Computed values

When thermal ALD of Mo on Mo(110) from MoF5, then Si2H6 (doses: 10 Pa for 2 s then 100 Pa for 10 s, with 5 s purges) is calculated with a mean-field microkinetic model on RPBE//rev-vdW-DF2 (worse than guessing on published processes) (remark: this model missed its lab check; some by-products' volatility is assumed; no growth of Mo; that may be false, as this functional puts deposition too far uphill), the net areal density of Mo atoms added per cycle at 100 °C is 0.00 atoms/nm².
We ran a mean-field microkinetic model on r2SCAN+rVV10//rev-vdW-DF2 (worse than guessing on published processes) on thermal ALD of Mo3Si on Si-terminated Mo3Si(110) from MoF5, then SiH2I2 (doses: 10 Pa for 2 s then 100 Pa for 10 s, with 5 s purges) (remark: this model missed its lab check; growth from the precursor alone may be false; some by-products' volatility is assumed; saturation is unsure, as dense layers rebuild the surface; no growth of Mo3Si; that may be false, as this functional puts deposition too far uphill) and found that its net areal density of Mo atoms added per cycle at 100 °C is 0.083 atoms/nm² and its net areal density of Si atoms added per cycle at 100 °C is 0.17 atoms/nm².
When the three-pulse thermal ALD process for MoSi₂ with MoI₄ first, SiH₄ second and H₂ third on Si-terminated tetragonal MoSi₂(112) (doses: 10 Pa for 2 s then 100 Pa for 10 s then 100 Pa for 10 s, with 5 s purges) is calculated with a mean-field microkinetic model on r2SCAN+rVV10//rev-vdW-DF2 (worse than guessing on published processes) (remark: this model missed its lab check; growth from the precursor alone may be false; saturation is unsure, as dense layers rebuild the surface; self-limited growth, off the film's composition), the net areal density of Mo atoms added per cycle at 200 °C is 0.42 atoms/nm² and the net areal density of Si atoms added per cycle at 200 °C is 0.17 atoms/nm².